Computed values

BuSH adsorbed on bare Rh(111), coverage 1.01 per nm², intact by vdW-DF2 (remark: at best metastable, as a reacted form is lower in r2SCAN+rVV10) => d_min(S_ads-Rh_surf) 2.38 angstrom